Calculated properties

According to DFT-PBEsol, the band of the antisymmetric N-C stretch of CH3 bonded to N (mixed with the skeletal bend at Si bonded to C and three N; 2 modes per cell) at the reacting site after the step N-H* + SiMe2(NMe2)2 → N-SiMe(NMe2)2* + CH4 on (0001)-oriented β-Si3N4 with 6.0 NH2 and 6.0 NH surface species per nm² (A_cell = 1.5 nm²) (remark: not checked against measurements; the product may have lower forms) has an infrared band strength per cell for out-of-plane polarisation of 7.6 km/mol. At the DFT-PBEsol level, the band of the torsion of OH bonded to Ge (the higher in wavenumber of 2 such; one mode per cell) at the reacting site after the step O-H* + SiMe3(NMe2) → O-SiMe3* + HNMe2 on Ge(100)-(2×1) with coadsorbed OH and H (one pair per dimer, all OH along one edge of the dimer row) (A_cell = 1.3 nm²) (remark: not checked against measurements; the product may have lower forms) shows an infrared band strength per cell for out-of-plane polarisation of 0.7 km/mol. According to DFT-PBEsol, the band of the S-H stretch of SH bonded to Hf (one mode per cell) at the reacting site after the step O-HfCl3* + H2S → O-HfCl2(SH)* + HCl (earlier: HfCl4 binds at O-H and loses Cl as HCl) on α-cristobalite SiO2(101) slab bearing 4.9 single silanols (≡Si-OH) per square nanometer of surface (A_cell = 1.6 nm²) (remark: not checked against measurements; the product may have lower forms; rough, from few k-points) has a sum of the two in-plane components of the infrared intensity per cell of 2.5 km/mol. At the DFT-PBEsol level, the band of the antisymmetric Si-C stretch of CH3 bonded to Si (mixed with the rock of CH3 bonded to Si; one mode per cell) at the reacting site after the step Si-H* + SiMe3(NMe2) → Si-SiMe3* + HNMe2 on Si(110), with one H on each top Si atom (1.3 nm² cell) (remark: not checked against measurements; the product may have lower forms) shows an infrared band strength per cell for out-of-plane polarisation of 0.0 km/mol. According to r2SCAN+rVV10, the band of the bend of OH bonded to Ga (6 modes per cell) on (OH + H)/GaAs(110) at full coverage (one OH atop each surface Ga, one H atop each surface As) (A_cell = 1.4 nm²) (remark: not checked against measurements) has an infrared band strength per cell for out-of-plane polarisation of 110 km/mol. At the DFT-PBEsol level, the band of the antisymmetric Hf-N stretch of N bonded to two C and Hf (mixed with the rock of CH3 bonded to N; 2 modes per cell) at the reacting site after the step Si-H* + Hf(NMe2)4 → Si-Hf(NMe2)3* + HNMe2 on H-terminated Si0.5Ge0.5(100)-(2×1) (one H per dimer atom) (A_cell = 1.2 nm²) (remark: not checked against measurements; one random arrangement of the alloy; the product may have lower forms) shows an infrared band strength per cell for out-of-plane polarisation of 0.2 km/mol. According to r2SCAN+rVV10, the band of the skeletal bend at Hf bonded to seven O (mixed with the Hf-O stretch of O bonded to C and Hf; antisymmetric Hf-O stretch of O bonded to C and two Hf; one mode per cell) at the reacting site after the step O-H* + Hf(OMe)4 → O-Hf(OMe)3* + MeOH on hydroxylated m-HfO2(-111) (2.3 terminal OH and 2.3 μ-OH per nm²) (A_cell = 1.3 nm²) (remark: not checked against measurements; the product may have lower forms; less sure, as it couples to atoms that were held) has an infrared band strength per cell for out-of-plane polarisation of 18 km/mol. According to DFT-PBEsol, the band of the rock of NH3 bonded to Al (6 modes per cell) on AlN(0001) with 0.75 ML NH2 and 0.25 ML NH3 on the top-layer Al atoms (A_cell = 1.0 nm²) (remark: not checked against measurements; the slab has an unscreened polarization field) has an infrared band strength per cell for out-of-plane polarisation of 8.1 km/mol.